DFT results

* HfGa in P-6m2, (11-20) surface, 9.4 Å film: PET-OMat-S (machine-learned potential) surface energy 1.20 J/m²
* YNi2B2C (yttrium nickel borocarbide) in I4/mmm, tetragonal, (100) slab, 5.3 Å thick: DFT (r2SCAN) (remark: doubtful: it includes the strain energy of another functional's geometry) surface energy 2.36 J/m²
* AgLi6Zn in R-3m, rhombohedral, (10-10) slab, 3.9 Å thick: PET-OMat-S (machine-learned potential) surface energy 0.59 J/m²
* c-boron arsenide, (110) slab, 10.2 Å thick: DFT-PBEsol (remark: doubtful: it includes the strain energy of another functional's geometry) surface energy 1.67 J/m²
* MgS3Zn2 in P3m1, trigonal, (11-20) slab, 5.8 Å thick: SevenNet-l3i5 (machine-learned potential) surface energy 0.52 J/m²
* Al2As3Ga in I-4m2, tetragonal, (100) slab, 8.0 Å thick: DFT-PBE (remark: doubtful: it includes the strain energy of another functional's geometry) surface energy 0.65 J/m²
* ordered KCl0.6Br0.4 in R-3m, rhombohedral, (11-20) slab, 6.8 Å thick: DFT-PBEsol surface energy 0.26 J/m²
* PdNi2 in P-3m1, (10-10) surface, 6.9 Å film: MACE-MPA-0 (machine-learned potential) surface energy 1.85 J/m²